Simulation summary

crystal & space group & case & method & remark & result \\
\hline
monoclinic TiCs$_2$F$_4$Cl$_2$ & C2/m & sulfur-for-chlorine substitution, 1 out of 8 & GW (G0W0 from r2SCAN) & - & computed occupied-unoccupied gap 3.759 eV \\
stannite HgCu$_2$SiTe$_4$ & I$\bar{4}$2m & zinc-for-copper substitution, 1 out of 8 & DFT (PBEsol) & - & computed occupied-unoccupied gap 0.000 eV \\
HfMoO4 & I41/amd & Sb substituting for Mo, 1 in 4 & HSE06 hybrid DFT & - & computed occupied-unoccupied gap 0.822 eV; total magnetic moment per cell 5 Bohr magnetons; maximum atom-resolved spin moment 1.461 Bohr magnetons \\
Hg2SeTe & P-4m2 & Sb substituting for Se, 1 in 8 & r2SCAN meta-GGA & - & computed occupied-unoccupied gap 0.000 eV \\
monoclinic WGeAs & C2/m & neutral interstitial nitrogen, 36-atom host supercell & DFT (PBEsol) & - & computed occupied-unoccupied gap 0.000 eV \\
tetragonal Nb$_2$LaRb$_2$O$_7$Cl & P4/mmm & nitrogen-for-oxygen substitution (6-fold site), with 14.3% nitrogen & PBEsol+SOC & doubtful: the cell's symmetry or starting geometry may have kept it from a lower structure & computed occupied-unoccupied gap 0.000 eV \\
B-Ta2O5 & C2/c & Ir substituting for Ta, 1 in 8 & vdW-DF2 & - & computed occupied-unoccupied gap 0.204 eV \\
CdHg2ZnTe4 & P-4m2 & neutral Hg-on-Zn antisite, 32-atom cell & DFT-LDA & - & computed occupied-unoccupied gap 0.000 eV \\
ilmenite-type ZnSnO3 & R-3 & Cr substituting for Sn, 1 in 8 & DFT (PBEsol) & - & computed occupied-unoccupied gap 0.089 eV \\
stannite CdCu$_2$SiTe$_4$ & I$\bar{4}$2m & iridium-for-cadmium substitution, 1 out of 4 & HSE06 hybrid DFT & doubtful: a missing or small moment may come from starting with too little spin, or none & computed occupied-unoccupied gap 0.000 eV \\
monoclinic Ga$_3$In$_5$As$_3$Sb$_5$ & Cm & neutral arsenic-site vacancy (site 3 of 3), 32-atom host supercell & HSE06 hybrid DFT & - & computed occupied-unoccupied gap 0.000 eV \\
monoclinic Co$_3$YO$_6$ & C2/m & manganese-for-cobalt substitution (site 1 of 2), 1 out of 9 & HSEsol & - & computed occupied-unoccupied gap 2.433 eV; total magnetic moment per cell 4 Bohr magnetons; maximum atom-resolved spin moment 3.723 Bohr magnetons \\
Y8CoIn3 & P63mc & neutral Co-on-In antisite, 24-atom cell & DFT (PBEsol) & - & computed occupied-unoccupied gap 0.000 eV \\
rhombohedral SbP & R3m & neutral antimony-site vacancy, 32-atom host supercell & r2SCAN+D3(BJ) & - & computed occupied-unoccupied gap 0.000 eV \\
monoclinic RuScSr$_2$O$_6$ & C2/m & neutral scandium on the strontium site, 30-atom host supercell & r2SCAN meta-GGA & not the ground state & computed occupied-unoccupied gap 0.000 eV \\
SrSi2-type BaSi$_2$ & - & lanthanum-for-barium substitution, 1 out of 8 & SCAN & - & computed occupied-unoccupied gap 0.000 eV \\
rhombohedral Mo$_3$Te$_4$ & R$\bar{3}$ & - & MN12-SX & doubtful & computed occupied-unoccupied gap 0.134 eV \\
SnSi10C & Pm & neutral Si vacancy (site 7 of 10), 48-atom cell & r2SCAN meta-GGA & - & computed occupied-unoccupied gap 0.000 eV \\
Ge5Si7 & Pm & neutral Ge vacancy (site 2 of 5), 24-atom cell & HSE06 hybrid DFT & - & computed occupied-unoccupied gap 0.000 eV \\
cubic Rh$_3$HfB & Pm$\bar{3}$m & neutral hafnium-site vacancy, 35-atom host supercell & DFT (PBEsol) & doubtful: the moment doesn't fit the electron count, so bands are partly filled on this k-mesh & computed occupied-unoccupied gap 0.000 eV \\
trigonal In$_8$P$_3$As$_5$ & P3m1 & neutral arsenic-site vacancy (site 2 of 5), 48-atom host supercell & HSE03 & - & computed occupied-unoccupied gap 0.000 eV; maximum atom-resolved spin moment 0.076 Bohr magnetons \\
triclinic Sn$_2$Si$_2$Ge$_3$ & P1 & - & r2SCAN meta-GGA & - & computed occupied-unoccupied gap 0.000 eV \\
monoclinic Ga$_3$InAs$_4$ & Pm & mercury-for-gallium substitution (site 1 of 3), 1 out of 12 & DFT (PBEsol) & - & computed occupied-unoccupied gap 0.000 eV \\
monoclinic V$_2$Mg$_2$O$_7$ & C2/m & neutral oxygen-site vacancy (2-fold site), 33-atom host supercell & r2SCAN meta-GGA & - & computed occupied-unoccupied gap 1.005 eV \\
orthorhombic Sc$_2$SrO$_4$ & Cmcm & lead-for-scandium substitution, 1 out of 12 & B3LYP & - & computed occupied-unoccupied gap 1.306 eV; total magnetic moment per cell 1 Bohr magnetons; maximum atom-resolved spin moment 0.202 Bohr magnetons \\
orthorhombic AlGa$_3$Sb$_4$ & Amm2 & tellurium-for-antimony substitution (next to 4 Ga), 1 out of 16 & AM05 & - & computed occupied-unoccupied gap 0.000 eV \\
monoclinic Hf$_3$GeO$_8$ & P2/m & neutral hafnium-site vacancy (site 2 of 2), 24-atom host supercell & CAM-B3LYP & - & computed occupied-unoccupied gap 4.718 eV; total magnetic moment per cell 4 Bohr magnetons; maximum atom-resolved spin moment 0.786 Bohr magnetons \\
Cd4Hg3Se3Te4 & Cm & neutral Te vacancy (site 4 of 4), 42-atom cell & DFT (PBEsol) & doubtful: it relaxed to a cell whose proportions differ from the given one's by over 8% & computed occupied-unoccupied gap 0.021 eV \\
orthorhombic In$_8$PAs$_7$ & Pmm2 & - & DFT (PBEsol) & - & computed occupied-unoccupied gap 0.000 eV \\
orthorhombic TiMg$_2$O$_4$ & Pbam & vanadium-for-titanium substitution, 1 out of 4 & r2SCAN0 & - & computed occupied-unoccupied gap 4.309 eV; total magnetic moment per cell 1 Bohr magnetons; maximum atom-resolved spin moment 0.981 Bohr magnetons \\
hexagonal MoTe$_2$ & - & silver-for-molybdenum substitution, 1 out of 8 & HISS & - & computed occupied-unoccupied gap 0.000 eV \\
rhombohedral SnMgF$_6$ & R$\bar{3}$ & bismuth-for-tin substitution, 1 out of 4 & DSH & - & computed occupied-unoccupied gap 4.870 eV; total magnetic moment per cell 1 Bohr magnetons \\